Computed values

Within GGA-PBEsol, ordered In0.6Al0.4N [Imm2] (remark: doubtful) is found to have an orientationally averaged electronic relative permittivity ε_r,∞ of 6.853 and a directionally averaged long-wavelength refractive index of 2.618. ordered AgCd0.5Zn1.5GaS4 [P1] was studied in r²SCAN, where its orientationally averaged electronic relative permittivity ε_r,∞ equals 5.741 and its directionally averaged long-wavelength refractive index equals 2.396. GaBP2 [Cm] was studied in GGA-PBEsol (remark: doubtful), where its orientationally averaged electronic relative permittivity ε_r,∞ equals 10.96 and its directionally averaged long-wavelength refractive index equals 3.310. Within SG4, Be2Zn2TeS3 [Pm] is found to have an orientationally averaged electronic relative permittivity ε_r,∞ of 6.492 and a directionally averaged long-wavelength refractive index of 2.548. CaY2TiO6 [R3] was studied in r2SCAN+D3(BJ)-ATM, where its orientationally averaged electronic relative permittivity ε_r,∞ equals 4.206, its directionally averaged long-wavelength refractive index equals 2.051 and its linear birefringence (e-ray index minus o-ray index) equals -0.063. ordered Na0.5Li1.5SrO2 [Cm] was studied in GGA-PBEsol, where its orientationally averaged electronic relative permittivity ε_r,∞ equals 3.432 and its directionally averaged long-wavelength refractive index equals 1.853. Within GGA-PBEsol, SiTeS [I212121] (remark: doubtful) is found to have an orientationally averaged electronic relative permittivity ε_r,∞ of 7.668 and a directionally averaged long-wavelength refractive index of 2.769. Within GGA-PBEsol, TaV3O10 [P1] is found to have an orientationally averaged electronic relative permittivity ε_r,∞ of 7.568 and a directionally averaged long-wavelength refractive index of 2.751. ordered Cd0.8Zn0.2S0.8Se0.2 [R3m] was studied in GGA-PBEsol (remark: doubtful), where its orientationally averaged electronic relative permittivity ε_r,∞ equals 6.657 and its directionally averaged long-wavelength refractive index equals 2.580. ordered LaAlSe1.5S0.5 [Pm] was studied in GGA-PBEsol, where its orientationally averaged electronic relative permittivity ε_r,∞ equals 14.13 and its directionally averaged long-wavelength refractive index equals 3.758. Within GGA-PBEsol, CuNbO3 [C2/m] (-3% biaxial strain in the (100) plane) (remark: doubtful) is found to have an orientationally averaged electronic relative permittivity ε_r,∞ of 6.619 and a directionally averaged long-wavelength refractive index of 2.573. Cs2SrF4 [I4/mmm] (+0.5% biaxial strain in the (001) plane) was studied in GGA-PBEsol, where its orientationally averaged electronic relative permittivity ε_r,∞ equals 2.278, its directionally averaged long-wavelength refractive index equals 1.509 and its linear birefringence (e-ray index minus o-ray index) equals 0.021.